DFT results

formula; symmetry; case; theory; Seebeck coefficient (1e+18 cm⁻³ doping, 300 K) [μV/K]; Seebeck coefficient (1e+19 cm⁻³ doping, 300 K) [μV/K]; Seebeck coefficient (1e+20 cm⁻³ doping, 300 K) [μV/K]; Seebeck coefficient (1e+21 cm⁻³ doping, 300 K) [μV/K]
monoclinic Sn2OF2; C2/m; holes; HSE06+SOC; 618; 420; 224; 65